Within the study of doping limits (r²SCAN, against HSE06's band edges), Cu3VSe4 (P-43m) is found to have a lowest Fermi level attainable by p-type doping, referenced to the VBM of -0.66 eV and an upper limit of the Fermi level under n-type doping, measured down from the CBM of 0.07 eV. Within the study of doping limits (r²SCAN, against HSE06's band edges), monoclinic InGaO₃ (No. 12) is found to have a lowest Fermi level attainable by p-type doping, referenced to the VBM of 0.82 eV.